DFT results

rhombohedral La6Ce3N10 (space group R3m), He interstitial (He_i) | DFT-r2SCAN | binding energy of one added He atom: -1.18 eV | volume that one added He atom takes up: 2.9 Å³ | change of the cell's net moment with one He atom added: 0.00 μB
orthorhombic NaIrSi2 (space group Cmcm), He interstitial (He_i) | DFT-r2SCAN (remark: in a cell of 16 atoms) | binding energy of one added He atom: -0.96 eV | volume that one added He atom takes up: 17.5 Å³
tetragonal LaVO4, He interstitial (He_i) | DFT-r2SCAN | binding energy of one added He atom: -0.67 eV | volume that one added He atom takes up: 2.3 Å³ | change of the cell's net moment with one He atom added: 0.00 μB
ZrRu2 (space group P63/mmc), interstitial He | DFT-r2SCAN (remark: in a cell of 12 atoms) | binding energy of one added He atom: -3.16 eV | volume that one added He atom takes up: 5.3 Å³
cubic SrSc2O4 (space group Fd-3m), He interstitial (He_i) | DFT-PBEsol | binding energy of one added He atom: -0.86 eV | volume that one added He atom takes up: 2.4 Å³ | change of the cell's net moment with one He atom added: 0.00 μB
YPd2Al3 (space group P6/mmm), interstitial He | DFT-r2SCAN (remark: in a cell of 18 atoms) | binding energy of one added He atom: -1.65 eV | volume that one added He atom takes up: 5.0 Å³
cubic Sc7Ge2S6 (space group Fm-3m), He interstitial (He_i) | DFT-r2SCAN | binding energy of one added He atom: -0.36 eV | volume that one added He atom takes up: 2.8 Å³ | change of the cell's net moment with one He atom added: 0.00 μB
trigonal GeSiO4 (space group P3_121), He interstitial (He_i) | DFT-r2SCAN | binding energy of one added He atom: -0.56 eV | volume that one added He atom takes up: 10.1 Å³ | change of the cell's net moment with one He atom added: 0.00 μB
CaSc8SiS10 (space group P-1), interstitial He | DFT-r2SCAN | binding energy of one added He atom: -0.38 eV | volume that one added He atom takes up: 3.9 Å³ | change of the cell's net moment with one He atom added: 0.00 μB
cubic Mg4Rh6PtAs6 (space group Im-3m), He interstitial (He_i) | DFT-r2SCAN (remark: in a cell of 17 atoms) | binding energy of one added He atom: -2.06 eV | volume that one added He atom takes up: 6.8 Å³
hexagonal Lu2OsAl3 (space group P6_3/mmc), He interstitial (He_i) | DFT-r2SCAN (remark: in a cell of 12 atoms) | binding energy of one added He atom: -2.22 eV | volume that one added He atom takes up: 6.3 Å³
tetragonal Ti2Pt2AlSb (space group I-42d), He interstitial (He_i) | DFT-r2SCAN | binding energy of one added He atom: -1.22 eV | volume that one added He atom takes up: 3.1 Å³ | change of the cell's net moment with one He atom added: 0.00 μB
orthorhombic LaRu2SnN (space group Cmcm), He interstitial (He_i) | DFT-r2SCAN | binding energy of one added He atom: -1.63 eV | volume that one added He atom takes up: 5.3 Å³ | change of the cell's net moment with one He atom added: 0.00 μB
YPt2Ga (space group P63/mmc), interstitial He | DFT-r2SCAN (remark: in a cell of 24 atoms) | binding energy of one added He atom: -1.39 eV | volume that one added He atom takes up: 4.1 Å³
rhombohedral Sc3Hf2N (space group R-3m), He interstitial (He_i) | DFT-r2SCAN | binding energy of one added He atom: -1.91 eV | volume that one added He atom takes up: 4.7 Å³ | change of the cell's net moment with one He atom added: -0.09 μB
monoclinic Sc6Hf4C8Sb (space group P2/m), He interstitial (He_i) | DFT-r2SCAN | binding energy of one added He atom: -0.35 eV | volume that one added He atom takes up: 3.0 Å³ | change of the cell's net moment with one He atom added: 0.00 μB